Computed values

compound  system  theory  remark  result
amorphous Si3N4 with 4.3 NH2 and 4.3 NH per nm²  reaction [C5H9O2]* + Ru(tmm)(CO)3 → [C5H9O2]Ru(tmm)(CO)2* + CO (Ru(tmm)(CO)3 = tricarbonyl(trimethylenemethane)ruthenium) at a full inhibitor layer of pivalic acid (bound by tBuCOOH + NH2* → C5H9O2* + NH3; 3.4 per nm²), less one molecule per cell,, 1.16 nm² cell  rev-vdW-DF2//r2SCAN+rVV10  not checked against measurements; its edge-sharing tetrahedra may be unusually reactive; one patch of a glass that a learned potential made; the slab has a lower form  ETS relative to the separated reactants 1.28 eV; activation energy from the adsorbed state 1.92 eV; final-state energy with products adsorbed, relative to reactants at infinite separation 1.01 eV; E(separated products) − E(separated reactants) 1.03 eV
amorphous Al2O3 film surface with an areal OH density of 7.2/nm²  reaction O-H* + Mo(NtBu)2(NMe2)2 → O-Mo(NtBu)2(NMe2)* + HNMe2 (Mo(NtBu)2(NMe2)2 = bis(tert-butylimido)bis(dimethylamido)molybdenum) at a full inhibitor layer of acetylacetone (enol) (bound by Hacac + OH* → C5H7O2* + H2O; 3.6 per nm²), less one molecule per cell,, supercell area of 1.11 nm²  r2SCAN+rVV10  not checked against measurements; a lower path may exist; one patch of a glass that a learned potential made; the slab has a lower form  ETS relative to the separated reactants 0.85 eV; ΔE‡ shift of the TS level by the inhibitor (inhibited − uninhibited, best site on each) 2.03 eV
bare W(110)  reaction MoO2Cl2 → MoOCl2* + O* at a full inhibitor layer of butanal (bound by butanal → C4H7O* + ½ H2; 4.0 per nm²), 1.48 nm² cell  r2SCAN+rVV10  not checked against measurements; the inhibitors move aside, over an unknown barrier  ETS relative to the separated reactants -2.08 eV; ΔE‡ shift of the TS level by the inhibitor (inhibited − uninhibited, best site on each) 2.94 eV; final-state energy with products adsorbed, relative to reactants at infinite separation -2.19 eV
amorphous SiOCN (hydrogen content 11 at.%, cell composition Si40O40N18C10H14)  reaction Si-N + HF → Si-F + H-N of one molecule with one Si-N bond, for one 1.75 Å Si–N linkage singled out for a low-lying reaction product, its attacked Si joined to 2 O and 2 N and its outgoing N bridging 3 Si at 125° and 126° to the linkage  r2SCAN on r2SCAN+rVV10 geometries  barely checked against measurements; the glass is a bond-switching model; probably about 0.2 eV too low, to judge by coupled cluster on molecules  barrier height ΔE‡ relative to the infinitely separated molecule and glass 0.58 eV; energy barrier relative to the most stable pre-reaction complex at the bond 0.92 eV